First-principles data

1. pristine anatase TiO2(101), surface Ti atom (bonded to 5 O, and to I of the adsorbate; 0.8 Å below the adsorbate-free surface's top heavy atom; one of 2 alike) beside intact adsorbed SiH2I2, surface coverage 0.86 nm⁻²: r2SCAN ΔSCF on r2SCAN+rVV10 geometries (remark: its lab check passed, but had no case like this; at best metastable, as a reacted form is lower; less sure for a transition metal in a compound) ΔBE(Ti 2p3/2) vs. the substrate peak -0.15 eV, initial-state contribution to the Ti 2p3/2 core-level shift relative to the substrate peak -0.32 eV, final-state relaxation term in BE(Ti 2p3/2) − BE(substrate Ti 2p3/2) 0.17 eV
2. TiSi2(001) (Strukturbericht C54, clean surface), surface Ti atom (bonded to 8 Si, and to N of the adsorbate; 0.2 Å above the adsorbate-free surface's top heavy atom) beside intact adsorbed Zr(NMe2)4, surface coverage 0.64 nm⁻²: PBEsol ΔSCF on r2SCAN+rVV10 geometries (remark: its lab check passed, but had no case like this; the thin slab distorts; the surface is metastable, as it has a lower form; a bond of the surface opens) ΔBE(Ti 2p3/2) vs. the substrate peak 0.64 eV